formula, symmetry, theory, result
AsP2, Pa-3, PBE+D3(BJ), D(E) averaged from about 0.4 eV below to about 0.4 eV above E_F 0.321 states/eV per atom; structural energy difference relative to the P21/m form 3.90 meV/atom
VAsF, Cmmm, DFT-PBEsol, D(E) averaged from about 0.4 eV below to about 0.4 eV above E_F 0.488 states/eV per atom; largest single-site spin moment (m_max) 1.577 μB
NbTaCN, P3m1, DFT-PBEsol, D(E) averaged from about 0.4 eV below to about 0.4 eV above E_F 0.488 states/eV per atom
Sn3CoHf5, P63/mcm, DFT-PBEsol, D(E) averaged from about 0.4 eV below to about 0.4 eV above E_F 0.803 states/eV per atom